Calculated properties

According to DFT-LDA, neutral Li in an interstitial position in trigonal Sn12GeSiO16 (P3m1) (30-atom simulation cell, with respect to the elemental phases) (remark: doubtful: it includes the strain energy of another functional's geometry) has a ΔEf of -0.79 eV.

At the DFT (PBEsol) level, a neutral missing N atom (next to 1 Hf, 2 Ti and 3 Zr) in monoclinic TiZr2HfN4 (C2/m) (32-atom simulation cell, with respect to the elemental phases) shows a ΔEf of 3.13 eV.

According to r2SCAN meta-GGA, a neutral missing Ti atom (next to 6 Co and 2 Ti) in rhombohedral Co3Ti4 (R-3) (titanium-rich, 28 atoms/cell) (remark: doubtful) has a ΔEf of 1.32 eV.

According to r2SCAN+D3(BJ)-ATM, a neutral Cu-on-vanadium antisite in tetragonal AlCuV2 (P4/mmm) (32-atom simulation cell, with respect to the elemental phases) has a ΔEf of 0.75 eV.